DFT results

In experiments on FeS (P-62c), the band gap is 0.1 eV (p-type). Within DFT-PBEsol, FeS (P4/nmm, tetragonal) is found to have a computed band gap of 0.00 eV.
NaNiO2 (P3121) was studied in hybrid DFT (HSE06), where its computed band gap equals 2.92 eV.
Ba2HgAs2 (Cmc21) was studied in HSE06 with spin-orbit coupling, where its computed band gap equals 0.60 eV.
HfTh$_2$O$_6$ (P-3m1, trigonal) was studied in hybrid DFT (HSE06), where its computed band gap equals 5.36 eV.